Calculated properties

Compound  Case  Method  Remark  Nuclear quadrupole coupling constant C_Q of ¹⁷O [MHz]  η (EFG)
amorphous phase of InGaZnO4 (270 K/ps quench)  O atom (bonded to 2 In and 1 Zn; 2.81 Å from the defect) at interstitial H (charge +1; as a hydroxyl; nearest metals Ga at 2.3 Å, Ga at 2.7 Å, Zn at 2.7 Å, In at 2.8 Å and Zn at 3.0 Å)  DFT (r2SCAN)  such values missed their lab check; a learned potential made the glass  4.96  0.79